Simulation summary

IGZO in P2/m, no. 10, substitutional N on the O site (N$_{O}$), Ga and Zn ordered in rows, charge 0, spin 1/2, on the O site with 2 Ga and 2 Zn at a mean 2.03 Å, about Cs symmetry, nucleus: In with 6 O at 2.14 to 2.22 Å, 3.22 Å from the atom with the most spin | DD-PBE0 on HSE06 geometries (remark: the isotropic part lacks core polarization) | A$_{iso}$(¹¹⁵In) -25.2 MHz | anisotropic ¹¹⁵In hyperfine interaction constant b (A∥ = a + 2b) -0.27 MHz
bixbyite In2O3 in Ia-3, Fe on In's site, charge +2, spin 3/2, on the In site with 6 O at a mean 2.18 Å, about S6 symmetry, nucleus: In with 6 O at 2.10 to 2.33 Å, 3.33 Å from the atom with the most spin, mean of 6 alike | HSE (remark: the isotropic part lacks core polarization) | A$_{iso}$(¹¹⁵In) 18.7 MHz | anisotropic ¹¹⁵In hyperfine interaction constant b (A∥ = a + 2b) 1.75 MHz